Computed values

Calculations on electrons in wurtzite-stannite Cu2CdGeS4 [Pmn21] with HSE06 + spin-orbit coupling yield a largest ratio of power factor to scattering time at 300 K of 1.7 ×10¹⁰ W/(m K² s), a largest ratio of power factor to scattering time at 600 K of 4.7 ×10¹⁰ W/(m K² s) and a largest ratio of power factor to scattering time at 900 K of 9.2 ×10¹⁰ W/(m K² s).
With r2SCAN + spin-orbit coupling, we obtain for conduction-band electrons in beta-Zn<sub>2</sub>BaAs<sub>2</sub> (remark: The undoped crystal's own electrons and holes change the coefficient by 10 μV/K or more up to 10¹⁹ per cm³ at 300 K, up to 10¹⁹ at 600 K and up to 10²⁰ at 900 K, and the second set's often at heavier doping and lower temperature too. Those values hang on the overlap, and on giving electrons and holes the same relaxation time. r2SCAN can close a real gap. HSE06 gives these bands a gap of 0.27 eV) a largest ratio of power factor to scattering time at 300 K of 2.7 ×10¹⁰ W/(m K² s), a largest ratio of power factor to scattering time at 600 K of 7.2 ×10¹⁰ W/(m K² s) and a largest ratio of power factor to scattering time at 900 K of 13 ×10¹⁰ W/(m K² s).
Calculations on conduction-band electrons in weberite-type TaY<sub>3</sub>O<sub>7</sub> [C222<sub>1</sub>] with r2SCAN + spin-orbit coupling yield a largest ratio of power factor to scattering time at 300 K of 8.7 ×10¹⁰ W/(m K² s), a largest ratio of power factor to scattering time at 600 K of 18 ×10¹⁰ W/(m K² s) and a largest ratio of power factor to scattering time at 900 K of 22 ×10¹⁰ W/(m K² s).
Calculations on holes in SnMg<sub>2</sub>O<sub>4</sub> [Pbam] with r2SCAN + spin-orbit coupling yield a largest ratio of power factor to scattering time at 300 K of 22 ×10¹⁰ W/(m K² s), a largest ratio of power factor to scattering time at 600 K of 49 ×10¹⁰ W/(m K² s) and a largest ratio of power factor to scattering time at 900 K of 60 ×10¹⁰ W/(m K² s).
With r2SCAN + spin-orbit coupling, we obtain for holes in kesterite-type ZnCu<sub>2</sub>SiSe<sub>4</sub> (remark: The undoped crystal's own electrons and holes change the coefficient by 10 μV/K or more up to 10¹⁸ per cm³ at 900 K, and the second set's often at heavier doping and lower temperature too. Those values hang on the gap, and on giving electrons and holes the same relaxation time. r2SCAN usually makes a gap too narrow. HSE06 gives these bands a gap of 1.87 eV) a largest ratio of power factor to scattering time at 300 K of 16 ×10¹⁰ W/(m K² s), a largest ratio of power factor to scattering time at 600 K of 43 ×10¹⁰ W/(m K² s) and a largest ratio of power factor to scattering time at 900 K of 63 ×10¹⁰ W/(m K² s).
With HSE06 + spin-orbit coupling, we obtain for conduction-band electrons in CrMg<sub>2</sub>SrN<sub>4</sub> [Pmn2<sub>1</sub>] a largest ratio of power factor to scattering time at 300 K of 19 ×10¹⁰ W/(m K² s), a largest ratio of power factor to scattering time at 600 K of 36 ×10¹⁰ W/(m K² s) and a largest ratio of power factor to scattering time at 900 K of 43 ×10¹⁰ W/(m K² s).
Calculations on conduction-band electrons in PtCs<sub>2</sub>F<sub>6</sub> [P-3m1] with HSE06 + spin-orbit coupling (remark: The electrons are so heavy that they may hop rather than move in bands, which the calculation assumes) yield a largest ratio of power factor to scattering time at 300 K of 9.8 ×10¹⁰ W/(m K² s), a largest ratio of power factor to scattering time at 600 K of 9.7 ×10¹⁰ W/(m K² s) and a largest ratio of power factor to scattering time at 900 K of 8.0 ×10¹⁰ W/(m K² s).
With HSE06 + spin-orbit coupling, we obtain for holes in Ba2ZnSb2 [Ibam] a largest ratio of power factor to scattering time at 300 K of 6.0 ×10¹⁰ W/(m K² s), a largest ratio of power factor to scattering time at 600 K of 18 ×10¹⁰ W/(m K² s) and a largest ratio of power factor to scattering time at 900 K of 32 ×10¹⁰ W/(m K² s).
Calculations on conduction-band electrons in Al<sub>2</sub>Rb<sub>2</sub>Sb<sub>2</sub>O<sub>7</sub> [P-3m1] with HSE06 + spin-orbit coupling yield a largest ratio of power factor to scattering time at 300 K of 7.4 ×10¹⁰ W/(m K² s), a largest ratio of power factor to scattering time at 600 K of 20 ×10¹⁰ W/(m K² s) and a largest ratio of power factor to scattering time at 900 K of 31 ×10¹⁰ W/(m K² s).
Calculations on holes in CaBi2O4 [Imma] with HSE06 + spin-orbit coupling yield a largest ratio of power factor to scattering time at 300 K of 10 ×10¹⁰ W/(m K² s), a largest ratio of power factor to scattering time at 600 K of 21 ×10¹⁰ W/(m K² s) and a largest ratio of power factor to scattering time at 900 K of 28 ×10¹⁰ W/(m K² s).
Calculations on conduction-band electrons in Sn<sub>2</sub>ZnBaF<sub>8</sub> [P-1] with HSE06 + spin-orbit coupling yield a largest ratio of power factor to scattering time at 300 K of 18 ×10¹⁰ W/(m K² s), a largest ratio of power factor to scattering time at 600 K of 43 ×10¹⁰ W/(m K² s) and a largest ratio of power factor to scattering time at 900 K of 61 ×10¹⁰ W/(m K² s).
Calculations on holes in PbCl2-type ThS2 [Pnma] with r2SCAN + spin-orbit coupling yield a peak τ-scaled power factor σS²/τ at 300 K under the constraint abs(S) ≥ 100 μV K⁻¹ of 10 ×10¹⁰ W/(m K² s).
Calculations on holes in Zn<sub>2</sub>MgP<sub>2</sub> [P-3m1] with r2SCAN + spin-orbit coupling (remark: The undoped crystal's own electrons and holes change the coefficient by 10 μV/K or more up to 10¹⁸ per cm³ at 900 K, and the second set's often at heavier doping and lower temperature too. Those values hang on the gap, and on giving electrons and holes the same relaxation time. r2SCAN usually makes a gap too narrow. HSE06 gives these bands a gap of 1.22 eV) yield a largest ratio of power factor to scattering time at 300 K of 11 ×10¹⁰ W/(m K² s), a largest ratio of power factor to scattering time at 600 K of 32 ×10¹⁰ W/(m K² s) and a largest ratio of power factor to scattering time at 900 K of 58 ×10¹⁰ W/(m K² s).
With r2SCAN + spin-orbit coupling, we obtain for holes in CuDyOSe [P4/nmm] a largest ratio of power factor to scattering time at 300 K of 10 ×10¹⁰ W/(m K² s), a largest ratio of power factor to scattering time at 600 K of 27 ×10¹⁰ W/(m K² s) and a largest ratio of power factor to scattering time at 900 K of 40 ×10¹⁰ W/(m K² s).
Calculations on conduction-band electrons in AlZnLa<sub>3</sub>S<sub>7</sub> [P6<sub>3</sub>] with r2SCAN + spin-orbit coupling yield a largest ratio of power factor to scattering time at 300 K of 8.9 ×10¹⁰ W/(m K² s), a largest ratio of power factor to scattering time at 600 K of 14 ×10¹⁰ W/(m K² s) and a largest ratio of power factor to scattering time at 900 K of 17 ×10¹⁰ W/(m K² s).
Calculations on negative charge carriers (e⁻) in DyPt3B [#99] with r2SCAN + spin-orbit coupling (remark: The undoped crystal's own electrons and holes change the coefficient by 10 μV/K or more up to 10²¹ per cm³ at 300 K, up to 10²¹ at 600 K and up to 10²¹ at 900 K, and the second set's often at heavier doping and lower temperature too. Those values hang on the overlap, and on giving electrons and holes the same relaxation time. r2SCAN can close a real gap. In the DFT code and without spin-orbit coupling, HSE06 gives these bands no gap) yield a largest ratio of power factor to scattering time at 300 K of 0.31 ×10¹⁰ W/(m K² s), a largest ratio of power factor to scattering time at 600 K of 0.74 ×10¹⁰ W/(m K² s) and a largest ratio of power factor to scattering time at 900 K of 0.90 ×10¹⁰ W/(m K² s).